DFT results

Compound & Space group & System & Theory & Remark & Result \\
\hline
amorphous oxide of In and Ga in the atomic ratio 1:5 & - & O atom (of a hydroxyl; neighbours Ga at 2.02 Å (which has 5 O), Ga at 2.03 Å (5 O); H at 0.973 Å; 0.97 Å from the defect) at interstitial H (charge -1; as a hydroxyl; nearest metals Ga at 2.3 Å, Ga at 2.5 Å, Ga at 2.6 Å, Ga at 2.7 Å and Ga at 2.9 Å) & r2SCAN ΔSCF & a learned potential made the glass; metals trap two of the electrons, and in HSE06 such forms are almost never as stable as charge +1; includes a lasting rearrangement of the glass; without the cell's charged background, about 0.2 eV higher per unit of positive charge & core-level O 1s binding-energy shift (relative to its element's mean in the defect-free film) 0.58 eV \\
clean (001)-oriented monoclinic HfO2 surface & - & surface Hf atom (bonded to 6 O, and to Cl of the adsorbate; 1.0 Å below the adsorbate-free surface's top heavy atom) beside reacted TaCl5 (split into Cl4Ta (on Hf and O) and Cl (on Hf)), at a coverage of 0.95/nm² & HSE06 ΔSCF on r2SCAN+rVV10 geometries & its lab check passed, but had no case like this; the surface is metastable, as it has a lower form; other products may be lower; less sure for a transition metal in a compound & core-level Hf 4f7/2 binding-energy shift (relative to the substrate's own line) 0.35 eV \\
wurtzite zinc oxide & - & copper–sodium complex (Cu_Zn–Na_Zn), charge -1, spin 1/2, about Cs symmetry, nucleus: Zn with 4 O at 1.92 to 1.98 Å, 3.2 Å from the atom with the most spin, mean of 2 alike & HSE06 hybrid DFT & the isotropic part lacks core polarization & principal ⁶⁷Zn hyperfine value (smallest in size) -2.05 MHz; principal ⁶⁷Zn hyperfine value (middle in size) -2.14 MHz; principal ⁶⁷Zn hyperfine value (largest in size) -3.00 MHz \\
silicon vacancy near the interface of SiO2 with the two polar faces of 4H-SiC in model 3 & - & 0.6 Å into 4H-SiC from interface 1, the Si face (0001) against SiO2, site bonded to 3 C + 1 O & HSE06 hybrid DFT & one site in one model & net spin moment (charge state -3) 1 μB; shortest distance across the vacancy, C-C (charge state -3) 3.28 Å; largest Hirshfeld spin of one atom, on C (charge state -3) 0.57 μB \\
the transition state of the gas-phase protolysis HfCl4 + CH3C(O)OH → Hf(CH3C(O)O)Cl3 + HCl & - & singlet path & ωB97X-D3(BJ) & - & H-Cl distance (forming bond) 1.48 Å; H-Cl Mayer bond order (forming bond) 0.60 \\
amorphous InGaZnO_x (In/Ga/Zn molar ratio 1/3/2) & - & O atom (bonded to 1 In and 2 Ga; 2.98 Å from the defect) at an O vacancy with one H 3.9 Å away (charge -1; as H on metal; the missing O was bonded to 1 Ga and 3 Zn; the metals nearest to the vacant site are Ga at 1.6 Å, Zn at 1.6 Å, Ga at 2.0 Å, Ga at 3.2 Å and Ga at 3.3 Å) & r2SCAN meta-GGA & such values missed their lab check; a learned potential made the glass; it may ionize in a larger cell; metals trap two of the electrons, and in HSE06 such forms are almost never as stable as charge +1 & quadrupole coupling C_Q of ¹⁷O 5.04 MHz; field-gradient asymmetry η 0.73 \\
α-quartz GeO2 & P3121 & N on O's site next to N on O's site, charge -1, spin 1/2, about C1 symmetry & DD-PBE0 on HSE06 geometries & this charge is never the stable one & net spin on all the Ge atoms 0.01 electrons; net spin on all the N atoms 0.96 electrons; net spin on all the O atoms 0.04 electrons \\
beta-Ga2O3 & C2/m & Al on Ga's site next to Ge on Ga's site, charge +1, on the Ga site with 6 O at 1.94 to 2.07 Å and the Ga site with 4 O at 1.84 to 1.87 Å, atom: Ge with 4 O at 1.77 to 1.78 Å, part of the defect & HSE06 ΔSCF on r2SCAN geometries & such values missed their lab check & core-level Ge 2p binding-energy shift (relative to Ge on Ga's site at charge +1) -0.01 eV \\